Simulation summary

Within HSEsol, F<sub>O</sub>-F<sub>i</sub> in bixbyite In<sub>2</sub>O<sub>3</sub> (lowest-energy structure taken separately for each charge) (remark: not checked against measurements) is found to have a relaxation volume in charge state +1 with the Fermi level at the valence band maximum of 8.5 Å^3 and a relaxation volume for q = +1, E<sub>F</sub> at the CBM of 14.1 Å^3.
P<sub>i</sub> in beta-Ga<sub>2</sub>O<sub>3</sub> (lowest-energy structure on the migration pathway) was studied in r2SCAN meta-GGA (remark: not checked against measurements), where its relaxation volume in charge state +3 with the Fermi level at the valence band maximum equals 22.0 Å^3 and its relaxation volume for q = +3, E<sub>F</sub> at the CBM equals 43.6 Å^3.
Within DD-r2SCAN, O<sub>As</sub> in zinc-blende GaAs in F-43m, no. 216 (lowest-energy structure taken separately for each charge) is found to have a relaxation volume in charge state +1 with the Fermi level at the valence band maximum of -13.4 Å^3, a relaxation volume for q = +1, E<sub>F</sub> at the CBM of 4.8 Å^3, a linear strain dependence of the formation energy under in-plane biaxial tension on (001), defect charge +1, Fermi level pinned at the valence band edge of 72 meV/%, a lowest slope of formation energy vs. tensile strain among defect orientations, uniaxial stress along [110], charge +1, Fermi level at the valence band maximum of -2 meV/% and a formation energy change per unit tensile strain under [110] uniaxial stress, highest value over orientations, q = +1, E<sub>F</sub> at the valence band maximum of 72 meV/%.
Interstitial F in Au in Fm-3m (in the lowest form on its migration path) was studied in r2SCAN meta-GGA (remark: the same calculation in PBEsol missed its lab check), where its defect relaxation volume equals 18.6 Å^3.
N<sub>O</sub>-Si<sub>Hf</sub> in HfZrO<sub>4</sub> in Pc, no. 7 (alloy with ordered site occupancies, energetically preferred defect structure taken separately for each charge) was studied in HSE06 hybrid DFT (remark: not checked against measurements), where its relaxation volume in charge state +2 with the Fermi level at the valence band maximum equals 2.8 Å^3 and its relaxation volume for q = +2, E<sub>F</sub> at the CBM equals 6.3 Å^3.
Within HSE06 hybrid DFT, V<sub>Hf</sub> in HfSiO<sub>4</sub> in I4<sub>1</sub>/amd, no. 141 (lowest-energy structure taken separately for each charge) (remark: not checked against measurements) is found to have a defect relaxation volume for q = 0 of 3.9 Å^3, a dE_f/dε for biaxial strain in the (001) plane, tension positive, q = 0 of -16 meV/% and a strain derivative of the defect formation energy under uniaxial tension along [100], charge state 0 of -8 meV/%.
Mo<sub>Al</sub> in wurtzite AlN (lowest-energy structure taken separately for each charge) was studied in r2SCAN meta-GGA (remark: not checked against measurements), where its relaxation volume in charge state -1 with the Fermi level at the valence band maximum equals 9.3 Å^3, its relaxation volume for q = -1, E<sub>F</sub> at the CBM equals 2.5 Å^3, its linear strain dependence of the formation energy under in-plane biaxial tension on (001), defect charge -1, Fermi level pinned at the valence band edge equals -322 meV/%, its lowest slope of formation energy vs. tensile strain among defect orientations, uniaxial stress along [100], charge -1, Fermi level at the valence band maximum equals -124 meV/% and its formation energy change per unit tensile strain under [100] uniaxial stress, highest value over orientations, q = -1, E<sub>F</sub> at the valence band maximum equals -110 meV/%.
Within r2SCAN meta-GGA, Hf<sub>Zr</sub>-V<sub>Zr</sub> in monoclinic ZrO<sub>2</sub> in P2<sub>1</sub>/c, no. 14 (lowest-energy structure on the migration pathway) (remark: a rival form or path lies close; an unsure charge correction; not checked against measurements) is found to have a relaxation volume in charge state -4 with the Fermi level at the valence band maximum of 9.0 Å^3 and a relaxation volume for q = -4, E<sub>F</sub> at the CBM of 8.5 Å^3.